First-principles data

Q: What does DFT (r2SCAN) give for the (100) surface plane of orthorhombic MgZn2S2Se in No. 44 (3.9 Å film)?
A: The surface energy is 0.42 J/m^2.

Q: What does HSE06+BSE give for Sr2CaV2O8 in Cm?
A: The binding energy of the lowest Q = 0 exciton is 1.924 eV, the photon energy of the first optically allowed exciton resonance is 3.960 eV and the refractive index at λ = 589 nm from the Bethe–Salpeter equation is 2.010.

Task: estimate the PET-OMAD-S (machine-learned potential) result for a neutral C vacancy (next to 6 Ti) in Ti3WAl2C2 in P3m1 (32-atom cell, from the pure elements).
Answer: energy of formation 2.99 eV

Task: estimate the hybrid DFT (HSE06) result for monoclinic PtSeTe in No. 11 (remark: doubtful: it includes the strain energy of another functional's geometry).
Answer: formation energy from the elements -0.46 eV per atom

Q: What does DFT (PBEsol) give for monoclinic Nb6Co5Rh in No. 12?
A: The average volume per atom is 13.9 Å³ per atom.

Q: What does DFT (r2SCAN) give for the (11-20) surface plane of hexagonal TaW2MoP4 in No. 187 (6.5 Å film)?
A: The electron work function is 4.51 eV.

Task: estimate the DFT (PBEsol) result for F substituting for O in CsZn2BO3Cl2 in R32 (1 in 12).
Answer: substitutional energy 2.20 eV

Q: What does DFT (r2SCAN) give for a neutral Ca antisite on the Au site (Ca_Au) in tetragonal CaAu2Ge2 in No. 139 (25-atom cell, from the pure elements)?
A: The energy of formation is -0.44 eV.

Task: estimate the DFT (PBEsol) result for a neutral Ge antisite on the Rh site (Ge_Rh) (11-fold site) in hexagonal ZrRh3Ge2 in No. 194 (36-atom cell).
Answer: near-Fermi-level density of states (DOS, window half-width ≈ 0.4 eV) 0.433 states/eV per atom

Task: estimate the DFT-LDA result for tetragonal Ca5ZnIn4 in No. 123 (remark: doubtful: it includes the strain energy of another functional's geometry).
Answer: formation energy from the elements -0.49 eV per atom

Q: What does MS-B86bl give for a neutral H interstitial in Ir2NiCu2Al3 in Cmm2 (32-atom cell, from the pure elements) (remark: doubtful: it includes the strain energy of another functional's geometry)?
A: The energy of formation is 0.67 eV.

Q: What does hybrid DFT (HSE06) give for the (100) surface plane of tetragonal GdNi4As2 in No. 136 (7.2 Å film) (remark: doubtful: it includes the strain energy of another functional's geometry)?
A: The surface energy is 1.23 J/m^2.